When gaseous PbOF2 (name: difluorooxolead) is calculated with G0W0@ωB97X-D3(BJ)//ωB97X-D3(BJ) (remark: not checked against measurements), the binding energy of occupied level 8 counted down from the HOMO, degenerate levels counted once is 35.8 eV.

When gaseous SiHMe2Cl (name: chlorodimethylsilane) is calculated with G0W0@ωB97X-D3(BJ)//ωB97X-D3(BJ) (remark: not checked against measurements), the binding energy of occupied level 8 counted down from the HOMO, degenerate levels counted once is 22.7 eV, the binding energy of occupied level 9 counted down from the HOMO, degenerate levels counted once is 23.2 eV and the binding energy of occupied level 10 counted down from the HOMO, degenerate levels counted once is 25.0 eV.

We ran G0W0@ωB97X-D3(BJ)//ωB97X-D3(BJ) on gaseous Zn(SiMe3)2 (name: bis(trimethylsilyl)zinc) (remark: not checked against measurements) and found that its binding energy of occupied level 8 counted down from the HOMO, degenerate levels counted once is 16.3 eV, its binding energy of occupied level 9 counted down from the HOMO, degenerate levels counted once is 16.5 eV, its binding energy of occupied level 10 counted down from the HOMO, degenerate levels counted once is 21.8 eV and its binding energy of occupied level 11 counted down from the HOMO, degenerate levels counted once is 22.6 eV.

We ran G0W0@ωB97X-D3(BJ)//ωB97X-D3(BJ) on gaseous ZnClI (name: chloroiodozinc) (remark: not checked against measurements) and found that its binding energy of occupied level 8 counted down from the HOMO, degenerate levels counted once is 24.9 eV.